Calculated properties

We ran r2SCAN + SOC on NiPdPt4 in P4/mmm, no. 123 and found that its orbital moment μL of Ni for spins parallel to the c axis is 0.035 μB, its orbital moment μL of Pd for spins parallel to the c axis is 0.012 μB, its m_orb(Ni) for M ∥ [110] is 0.007 μB and its m_orb(Pd) for M ∥ [110] is -0.010 μB.
When Sr2Cu3AuAl4 in P-4m2 is calculated with r²SCAN, the unsigned quadrupole coupling constant (QCC) of Au is 29.8 MHz and the highest zero-field quadrupole resonance frequency of the Au nuclei is 14.9 MHz.
When Co2GaAl in P4/mmm is calculated with r2SCAN + SOC, the orbital moment μL of Co for spins parallel to the c axis is 0.020 μB and the orbital moment of Co for a-axis magnetisation is 0.025 μB.
We ran HSE06 + SOC on Rh2WO6 in P4_2/mnm, no. 136 and found that its undoped electrical conductivity over relaxation time along the a axis at 600 K is 8.4e-05 ×10¹⁸ per Ω m s and its c-axis electrical conductivity per relaxation time σ/τ of the undoped material at 600 K is 8.6e-05 ×10¹⁸ per Ω m s.
When Sc3Hf in Pmm2, no. 25 is calculated with r²SCAN, the number of electrons outside the atoms per formula unit is 0.16.
When Heusler Co2FeGe is calculated with GGA-PBEsol, the electron-phonon coupling strength in the minority spin channel is 0.92 and the minority-spin transport electron-phonon coupling constant is 0.85.
We ran r2SCAN + SOC on VMnAl in P4/nmm, no. 129 and found that its magnetocrystalline anisotropy coefficient is 0.071 MJ/m³ and its magneto-crystalline anisotropy energy E_MCA is 0.0092 meV per magnetic atom.
When a vacancy–H defect pair (Va_Al–H_i) in rhombohedral LaAlO3 is calculated with HSE06 (remark: a level of v_Al–H_i may be missing), the binding energy Eb (positive = bound) for EF at the CBM is -0.11 eV.
We ran DD-RSH-CAM on a vacant O site (VO) in rutile (TiO2) (remark: further charges may be stable) and found that its (2+/+) level's depth below the conduction band minimum is 0.66 eV.
We ran r2SCAN+rVV10 with HSE06 band edges on I-43d Bi4Si3O12(110) on Pm-3m LaAlO3(110) (remark: this method missed its lab check) and found that its conduction band offset (Bi4Si3O12 relative to LaAlO3) is -0.17 eV.
We ran r2SCAN+rVV10 on AgCuZnGeTe4 in I-4, no. 82 and found that its root-mean-square displacement of silver along the c axis at 298 K is 0.166 Å, its root mean square atomic displacement (Ag, ⊥ c, 298 K) is 0.152 Å, its root-mean-square displacement of copper along the c axis at 298 K is 0.130 Å, its root mean square atomic displacement (Cu, ⊥ c, 298 K) is 0.138 Å, its root-mean-square displacement of zinc along the c axis at 298 K is 0.135 Å and its root mean square atomic displacement (Zn, ⊥ c, 298 K) is 0.131 Å.
We ran r²SCAN on Au-197 Moessbauer spectrometry of Pd4Ag3Au in I4/mmm, no. 139 and found that its Au quadrupole splitting is -0.52 mm/s, its zz component of the Au electric-field-gradient tensor in its principal axis system is -4.94 ×10²¹ V/m² and its EFG asymmetry parameter η at the Au site is 0.00.
When Sr2Ca6Pt in Fm-3m, no. 225 is calculated with r²SCAN, the zz component of the Sr electric-field-gradient tensor in its principal axis system is 0.00 ×10²¹ V/m², the zz component of the Ca electric-field-gradient tensor in its principal axis system is -2.22 ×10²¹ V/m², the EFG asymmetry parameter η at the Ca site is 0.00, the unsigned quadrupole coupling constant (QCC) of Ca is 2.19 MHz, the highest zero-field quadrupole resonance frequency of the Ca nuclei is 0.470 MHz and the zz component of the Pt electric-field-gradient tensor in its principal axis system is 0.00 ×10²¹ V/m².
We ran r²SCAN on 6H-ZnSe and found that its hole effective mass including the polaron correction is 1.1 m0.
We ran r²SCAN on YScSi2O7 in C2 and found that its √⟨u_a²⟩ of Si at 298 K is 0.059 Å, its u_rms(Si) along b at 298 K is 0.065 Å, its root-mean-square displacement of silicon along the c axis at 298 K is 0.060 Å, its √⟨u_a²⟩ of O at 298 K is 0.079 Å, its u_rms(O) along b at 298 K is 0.086 Å and its root-mean-square displacement of oxygen along the c axis at 298 K is 0.086 Å.
When K4NaCe3S8 in R-3m is calculated with HSE06, the calculated Eg is 1.2 eV.